Computed values

ordered MnSe₀.₇₅Te₀.₂₅ in Pmm2, uniaxial [100] strain of -1.2% by r2SCANh -> maximum local spin moment 4.382 μB
K2PdC2 in P-3m1, -1.2% uniaxial strain along [0001] by PBE -> strain energy per atom 3.116 meV per atom, stress along the uniaxial loading direction (positive for tension) -3.139 GPa